Simulation summary

| Compound | Space group | System | Method | Remark | Result |
|---|---|---|---|---|---|
| TiN(001)/amorphous HfO$_{2}$/TiN(001) | - | mean line of the regular Ti atoms inside the electrode in a stack | r²SCAN ΔSCF | one small model of the interface; the stack has a lower, rebuilt form | Ti 2p3/2 core-electron binding energy (CEBE) from the Fermi level, with one-line calibration to experiment 455.18 eV |
| two-atom system of uncharged He and Pt in free space | - | lowest electronic state found, relative to the separate atoms | scalar-relativistic PBE0 | not checked against measurements | E$_{int}$ at R = 0.1 Å 9525.5 eV; E$_{int}$ at R = 0.125 Å 6492.1 eV; E$_{int}$ at R = 0.15 Å 4620.6 eV; E$_{int}$ at R = 0.2 Å 2554.4 eV; E$_{int}$ at R = 0.25 Å 1558.1 eV; E$_{int}$ at R = 0.3 Å 1022.8 eV |
| amorphous Ga2O3 | - | Ga atom (bonded to 5 O; 3.22 Å from the defect) at an O vacancy (charge +2; the missing O was bonded to 3 Ga; nearest metals Ga at 2.6 Å, Ga at 2.8 Å, Ga at 2.8 Å, Ga at 3.0 Å and Ga at 3.2 Å) | r2SCAN | such values missed their lab check; a learned potential made the glass | quadrupole interaction constant C_Q of the ⁷¹Ga nucleus -7.7 MHz; asymmetry η$_{Q}$ of the quadrupole coupling tensor 0.55 |
| fluorinated monoclinic ZrO2(-111), with 18.0 F per nm² | - | ligand transfer F* + GeCl4 → Cl* + GeFCl3, which hands Cl to a top Zr atom (originally bonded to 5 F and 3 O), 1.33 nm² cell | transition-state theory on HSE06-D3(BJ)//r²SCAN+rVV10 | r2SCAN+rVV10 missed its lab check on barriers; a higher saddle may lie on the way; the products lie above the transition state; the starting site has a lower form; the surface is metastable, as it has a lower form | log10 of the reaction rate per free site (s⁻¹) from the gas at 1 Torr and 150 °C -3.9; log10 of the reaction rate per free site (s⁻¹) from the gas at 1 Torr and 250 °C -3.1; log10 of the reaction rate per free site (s⁻¹) from the gas at 1 Torr and 350 °C -2.5; log10(k/s⁻¹) from the adsorbed state at 150 °C 0.5; log10(k/s⁻¹) from the adsorbed state at 250 °C 2.6; log10(k/s⁻¹) from the adsorbed state at 350 °C 4.0 |
| clean (001)-oriented monoclinic HfO$_{2}$ surface | - | surface Hf atom (bonded to 6 O, and to C of the adsorbate; 0.8 Å below the adsorbate-free surface's top heavy atom) beside reacted AlMe3 (split into C2H6Al (on Hf and O) and CH3 (on Hf)), coverage 0.95 per nm² | PBEsol ΔSCF on r²SCAN+rVV10 geometries | its lab check passed, but had no case like this; the surface is metastable, as it has a lower form; other products may be lower; less sure for a transition metal in a compound | Hf 4f7/2 BE shift from the substrate signal 0.06 eV |
| polar orthorhombic (Pca21) Hf0.5Zr0.5O2 with Ti on 6.25% of the cation sites | - | stress-free, one quasi-random Hf15Zr15Ti2O64 cell, uniform polarization reversal through the tetragonal structure | r2SCAN | not checked against measurements | barrier height for polarization switching 56.6 meV per formula unit; energy of the switched state relative to the initial state, with the dopant sites unchanged 2.6 meV per formula unit; spontaneous polarization P$_{s}$ (half the switched charge along c) 50.7 μC/cm2 |
| amorphous SiOCN network in which 11% of the atoms are hydrogen (simulation cell Si$_{40}$O$_{40}$N$_{18}$C$_{10}$H$_{14}$) | - | one CH4 molecule, at one cell's lowest site, centred 2.94 Å from the nearest atom of the undisturbed glass, closest contact H to H 2.45 Å | rev-vdW-DF2 on r²SCAN+rVV10 geometries | not checked against measurements; the glass is a bond-switching model | solution energy E$_{sol}$ (gas-phase reference, negative = bound) -0.35 eV |
| amorphous MoO3 with 4.1 OH per nm² (a model of molybdenum's native oxide) versus methylated amorphous SiO2 (a model of SiOCH), with 2.8 Si-CH3 and 1.4 OH per nm² | - | initial uptake of tricarbonyl(2,3-dimethylbutadiene)ruthenium with no inhibitor, precursor at 10 Pa | transition-state theory on HSE06-D3(BJ)//r²SCAN+rVV10 (no better than guessing on published processes) | r2SCAN+rVV10 missed its lab check on sticking probabilities; first steps on ideal surfaces, not a film's selectivity; one patch of a glass that a learned potential made; the limits are for a further step that takes 1 s or no time; the slab may have a lower form; this approach missed its lab check on selectivity; uptake on SiOCH may be too low; uptake on oxidised Mo is rough | lower limit of log10(uptake rate on oxidized Mo / uptake rate on SiOCH) at 150 °C 7.0; lower limit of log10(uptake rate on oxidized Mo / uptake rate on SiOCH) at 250 °C 3.2; lower limit of log10(uptake rate on oxidized Mo / uptake rate on SiOCH) at 350 °C 2.7; upper end of the estimated range of log10 of the oxidized Mo to SiOCH uptake rate ratio at 150 °C 11.3; upper end of the estimated range of log10 of the oxidized Mo to SiOCH uptake rate ratio at 250 °C 11.5; upper end of the estimated range of log10 of the oxidized Mo to SiOCH uptake rate ratio at 350 °C 10.9 |
| clean molybdenum (110) surface | - | HfCl4 adsorbed on a full inhibitor layer of aniline (bound by aniline → C6H6N* + ½ H2; 2.6 per nm²), 1.54 nm² cell | r²SCAN+rVV10 | not checked against measurements | E$_{ads}$ of the molecule (negative = bound) -0.71 eV |
| amorphous indium gallium zinc oxide with an atomic ratio of In:Ga:Zn = 3:1:2 | - | Zn atom (bonded to 4 O at 1.90 to 2.02 Å), defect-free, quenched sample 6 | r2SCAN | such values missed their lab check; a learned potential made the glass | C_Q (e²qQ/h) of ⁶⁷Zn -20.0 MHz; asymmetry η$_{Q}$ of the quadrupole coupling tensor 0.71 |
| tetragonal CaRu$_{2}$As$_{2}$ | I4/mmm, No. 139 | r2SCAN structure | HSE06 | - | Fermi velocity averaged over the Fermi surface 7.54 ×10⁵ m/s |
| the aqueous cleavage of the Si-O bond of Si(OSiH3)(OH)2-OSiH3 (a cluster model of SiO2) by water (helped by acetic acid) | - | 3 further explicit waters, etchant at 1 mol/L, associative path | ωB97M-V/SMD//B3LYP-D4 | this method missed its lab check | electronic energy of the reactant complex relative to the isolated reactants -47.4 kJ mol⁻¹; electronic energy of the first saddle point (Si–O bond formation) measured from the separated reactants -13.7 kJ mol⁻¹; ΔE$_{elec}$ of the first intermediate (adduct) vs. separated reactants -21.8 kJ mol⁻¹; electronic energy change from the isolated reactants to transition state 2 (hydrogen transfer) 9.6 kJ mol⁻¹; ΔE$_{el}$(separated reactants → adduct IM2) 3.9 kJ mol⁻¹; electronic energy ΔE of the third TS (transfer of H) measured from the isolated reactants 7.3 kJ mol⁻¹ |